Computed values

LAK predicts that MoSi2-type AlAu₂ has a formation enthalpy of -0.2 eV atom⁻¹. As measured, AlAu2 (γ) has a formation enthalpy of -104.7 kJ/mol.
DFT-r2SCAN gives Pb2TiSnO6 in P4/mmm a formation enthalpy of -2.1 eV atom⁻¹.
DFT-PBE predicts that HgTi₂O₂ in P4mm has a formation enthalpy of -1.6 eV atom⁻¹.
SCAN gives ZrTa₂CN₂ in Cm (remark: doubtful: it includes the strain energy of another functional's geometry) a formation enthalpy of -1.0 eV atom⁻¹.
PET-MAD-S 1.6 (machine-learned potential) predicts that ordered Ba₀.₅Sr₀.₅F₂ in P4/mmm has a formation enthalpy of -4.2 eV atom⁻¹.
AM05 gives Ga₆P₅As in P3m1 (remark: doubtful: it includes the strain energy of another functional's geometry) a formation enthalpy of -0.4 eV atom⁻¹.
r²SCAN+rVV10 predicts that VBiSe₄ in Cm (remark: doubtful: it includes the strain energy of another functional's geometry) has a formation enthalpy of -0.4 eV atom⁻¹.
PET-OMat-S (machine-learned potential) gives V₃In₃N₈ in P6̄ a formation enthalpy of -0.2 eV atom⁻¹.
DFT (LDA) predicts that Rb2TaNbO6 in Pmm2 (remark: doubtful: it includes the strain energy of another functional's geometry) has a formation enthalpy of -3.0 eV atom⁻¹.
DFT-PBEsol gives Sr2HfSnO6 in P4/mmm a formation enthalpy of -2.9 eV atom⁻¹.
SCAN gives SiPb in I-4m2 a formation enthalpy of 0.6 eV atom⁻¹.
DFT-PBEsol predicts that Sn2BiTaO6 in R-3 has a formation enthalpy of -1.8 eV atom⁻¹.